Calculated properties

Calculations on polar orthorhombic HfO$_{2}$ doped with 3.12% Ca (cation-site basis) with both compensating (1.56%) and uncompensated (1.56%) vacancies on the O sites (stress-free, one quasi-random Hf31CaO62 cell) with r2SCAN+rVV10 (remark: not checked against measurements) yield a lattice constant a of 5.231 Å, a lattice constant b of 5.017 Å and a lattice constant c of 5.056 Å.
With r²SCAN, we obtain for O vacancy with added N near the amorphous HfO$_{2}$/amorphous InGaZn$_{4}$O$_{7}$ interface (0.9 Å into the amorphous InGaZn4O7 from interface 2) (remark: one site in one model; the glass itself may hold the carrier; includes a wider rearrangement of the stack; the same calculation in HSE06 missed its lab check) a transition level above valence band of amorphous InGaZn4O7 (+4/-1) of 1.17 eV.